crystal; space group; system; functional; result
tetragonal PtCo2Rh; #123; -; r2SCAN+rVV10; "density of electronic states g(E) within roughly 0.4 eV on either side of the Fermi level 0.849 states/eV per atom; spin polarisation near the Fermi level -55.52 %; maximum spin magnetic moment on a single atom 2.202 μ_B"
YCu6Ga6; C2/m; neutral Ga vacancy (site 2 of 3), 26-atom cell; DFT-PBEsol; density of electronic states g(E) within roughly 0.4 eV on either side of the Fermi level 0.331 states/eV per atom
tetragonal IrThSi3; #107; gallium incorporated on the silicon sublattice (5-fold site), under -2% of biaxial strain in the (001) plane (on the ordered crystal's own axes), 16.7% Ga; LDA+SOC; density of electronic states g(E) within roughly 0.4 eV on either side of the Fermi level 0.392 states/eV per atom
orthorhombic NiRhMo2; #47; neutral nickel-on-molybdenum antisite, 32-atom cell; DFT-r2SCAN; density of electronic states g(E) within roughly 0.4 eV on either side of the Fermi level 0.831 states/eV per atom
tetragonal HfYSb; #129; -; DFT-PBEsol; density of electronic states g(E) within roughly 0.4 eV on either side of the Fermi level 0.767 states/eV per atom
trigonal AlCo2Si2; #164; arsenic incorporated on the cobalt sublattice, 16.7% As; MS-PBEl; density of electronic states g(E) within roughly 0.4 eV on either side of the Fermi level 0.333 states/eV per atom
orthorhombic Mn2ScC2; #70; -; DFT-r2SCAN; density of electronic states g(E) within roughly 0.4 eV on either side of the Fermi level 0.656 states/eV per atom
Ti3Nb2CN4; I4mm; neutral Ti vacancy (site 3 of 3), 50-atom cell; r2SCAN+SOC; density of electronic states g(E) within roughly 0.4 eV on either side of the Fermi level 0.367 states/eV per atom
rhombohedral Cu4Ni2Pt; #160; cobalt incorporated on the copper sublattice (next to 6 Cu, 3 Ni and 3 Pt), 25% Co; DFT-r2SCAN; "density of electronic states g(E) within roughly 0.4 eV on either side of the Fermi level 0.747 states/eV per atom; spin polarisation near the Fermi level -54.08 %; M_tot per cell 3.083 μ_B; maximum spin magnetic moment on a single atom 1.997 μ_B"
orthorhombic BiSn5Sb4; #69; -; DFT-PBEsol; density of electronic states g(E) within roughly 0.4 eV on either side of the Fermi level 0.506 states/eV per atom
tetragonal CoIr2Ru; #119; silver incorporated on the iridium sublattice (site 1 of 2), 1 in 16; DFT-r2SCAN; "density of electronic states g(E) within roughly 0.4 eV on either side of the Fermi level 0.984 states/eV per atom; spin polarisation near the Fermi level -3.43 %; M_tot per cell 19.79 μ_B"
tetragonal Hf3Te2; #139; rhodium incorporated on the hafnium sublattice (10-fold site), 1 in 15; optB88-vdW; density of electronic states g(E) within roughly 0.4 eV on either side of the Fermi level 0.619 states/eV per atom
monoclinic VTiSi4; #12; neutral titanium vacancy, 36-atom cell; mBEEF; density of electronic states g(E) within roughly 0.4 eV on either side of the Fermi level 0.351 states/eV per atom
Ag2TeSe4; Pbam; -; mBEEF; density of electronic states g(E) within roughly 0.4 eV on either side of the Fermi level 0.421 states/eV per atom
tetragonal CoFeZr4; #97; neutral iron vacancy, 24-atom cell; DFT-HSE06; density of electronic states g(E) within roughly 0.4 eV on either side of the Fermi level 0.752 states/eV per atom
cubic Fe2MnSi; #225; -; DFT-PBEsol; "density of electronic states g(E) within roughly 0.4 eV on either side of the Fermi level 0.816 states/eV per atom; spin polarisation near the Fermi level 84.54 %; maximum spin magnetic moment on a single atom 2.410 μ_B"
orthorhombic CdCu2Ca5; #69; lanthanum incorporated on the calcium sublattice (9-fold site), 1 in 20; TM; density of electronic states g(E) within roughly 0.4 eV on either side of the Fermi level 0.768 states/eV per atom
tetragonal AuIrY2C; #123; nickel incorporated on the gold sublattice, 25% Ni; DFT-HSE06; density of electronic states g(E) within roughly 0.4 eV on either side of the Fermi level 0.295 states/eV per atom
NbPd12Sn3; P4/mmm; -; OFR2; density of electronic states g(E) within roughly 0.4 eV on either side of the Fermi level 0.378 states/eV per atom
orthorhombic Pt2MoSi3; #26; cobalt incorporated on the platinum sublattice (10-fold site), 1 in 8; SCAN+rVV10; density of electronic states g(E) within roughly 0.4 eV on either side of the Fermi level 0.193 states/eV per atom
WSn3S5Se3; Cm; -; DFT-r2SCAN; density of electronic states g(E) within roughly 0.4 eV on either side of the Fermi level 0.388 states/eV per atom
NiNbGe2; P4/nmm; neutral Nb interstitial, 32-atom cell; DFT-HSE06; "density of electronic states g(E) within roughly 0.4 eV on either side of the Fermi level 0.314 states/eV per atom; spin polarisation near the Fermi level -16.74 %; maximum spin magnetic moment on a single atom 0.542 μ_B"
trigonal CuPt2; #156; neutral copper vacancy (next to 5 Cu and 7 Pt), 36-atom cell; r2SCAN+SOC; density of electronic states g(E) within roughly 0.4 eV on either side of the Fermi level 0.775 states/eV per atom
tetragonal Zr5BN4; #87; -; DFT (LDA); density of electronic states g(E) within roughly 0.4 eV on either side of the Fermi level 0.287 states/eV per atom